An H that isn't a hydroxyl's at interstitial H (charge 0; with a neutral H atom or a hole on O) in amorphous InGaZnO$_4$ generated with a cooling rate of 3 K/ps was studied in LAK on r2SCAN geometries (remark: a learned potential made the glass; such forms are almost never the stable ones; most sites ionize in HSE06), where its isotropic ¹H hyperfine coupling (mean over the 5 sites where it's bonded to 2 Zn) equals 794 MHz. Within r2SCAN+rVV10, W(CO)$_6$ on the bare p(2×2)-reconstructed Si(100) surface with buckled dimers (non-dissociative adsorption, θ = 0.85 nm⁻²) (remark: at best metastable, as a reacted form is lower in r2SCAN+rVV10) is found to have a Bader net charge on the adsorbed molecule or its fragments of -1.58 e and an E$_{vac}$(after adsorption) − E$_{vac}$(before adsorption) of -0.16 eV. a pseudomorphic Pt film on the bare TiC(100) surface was studied in RPBE (remark: the same calculation in r2SCAN+rVV10 missed its lab check on wetting), where its ΔE per atom for adding monolayer 1 from unstrained bulk metal (< 0 for wetting) equals 0.22 eV, its energy change per atom on transferring metal from its unstrained bulk to monolayer 2 equals -0.06 eV, its energy change per atom on transferring metal from its unstrained bulk to monolayer 3 equals 0.17 eV, its change in surface energy on adding the first monolayer, relative to the bulk metal equals 0.38 J m⁻² and its cohesive energy per atom of the first monolayer on the substrate, including film–substrate bonding, vs. free atoms (positive = bound) equals 4.61 eV. An O atom (neighbours In at 2.14 Å (which has 6 O), In at 2.16 Å (6 O), In at 2.17 Å (6 O); 3.02 Å from the defect) at interstitial H (charge -1; as H on metal; nearest metals Zn at 1.7 Å, In at 1.8 Å, In at 3.1 Å, Zn at 3.1 Å and In at 3.3 Å) in amorphous indium zinc oxide with an atomic In:Zn ratio of 1:1 was studied in LAK on r2SCAN geometries (remark: such values missed their lab check; a learned potential made the glass; usually not the lowest form at this charge; includes a lasting rearrangement of the glass), where its ¹⁷O NMR quadrupolar coupling parameter C_Q equals 3.36 MHz and its quadrupole asymmetry parameter η equals 0.70.